Calculated properties

Nb4 Si5 V2 (Ibam), (110) slab by DFT-r2SCAN -> work function 5.0 eV
I2 In1 (Pnna) by perturbation theory (r2SCAN) -> electronic permittivity, as AMSET was given it 5.0